We ran CCSD(T)//ωB97X-D3(BJ) on the dissociation of HfH3(SH) into HfH2(SH) and H in the gas phase (remark: not checked against measurements) and found that its bond dissociation energy at 0 K is 3.35 eV. We ran ωB97M-V//PBE0-D3(BJ) on gaseous Ga(OAc) and found that its ground-state spin multiplicity is 1. When the Sb_Zr defect in ZrO2 in Pca2_1, orthorhombic is calculated with hybrid DFT (HSE06) (remark: this method missed its lab check), the highest stable charge is 1 e and the lowest stable charge is -1 e. When the gas-phase dissociative ionization e⁻ + BMe2(NHMe) → BMe2⁺ + NHMe + 2 e⁻ is calculated with r²SCAN-D4//ωB97X-D3(BJ) (remark: not checked against measurements), the thermochemical threshold energy at 0 K is 11.32 eV.